Computed values

formula, system, method, remark, result
an O vacancy holding one H in amorphous Ga-Zn oxide (Ga:Zn = 1:2), "Fermi level at the conduction band minimum, against ½O2 and ½H2", HSE06 (relaxed in HSE06), "a learned potential made the glass; not checked against measurements; some of its traps are shallow in r2SCAN, and may ionise in a larger cell", "σ(E_f) over sites, q = -1 0.45 eV"
reactant complex of the gas-phase protolysis Ir(C2H4)2Cp + HI → Ir(C2H4)2I + CpH, spin multiplicity 1, PBE0-D3(BJ)//ωB97X-D3(BJ), not checked against measurements, H − H(separated reactants) at 298 K -32.7 kJ/mol
an isolated pair of neutral Ir and Bi atoms, "lowest electronic state found, the interaction energy over the bare nuclei's repulsion", scalar-relativistic r2SCAN, not checked against measurements, interatomic screening function at 1 Å separation 0.00420; interatomic screening function at 1.1 Å separation 0.00296
amorphous In-Ga-Zn oxide (In:Ga:Zn = 1:4:1), "Ga atom (bonded to 4 O; 3.57 Å from the defect) at an O vacancy holding two H (charge +2; as one H on metal and a hydroxyl; the missing O was bonded to 1 In and 2 Ga; nearest metals Ga at 1.6 Å, Ga at 2.0 Å, In at 2.6 Å, Ga at 3.2 Å and Ga at 3.3 Å)", HSE06 on r2SCAN geometries, such values missed their lab check; a learned potential made the glass, ⁷¹Ga C_Q 14.7 MHz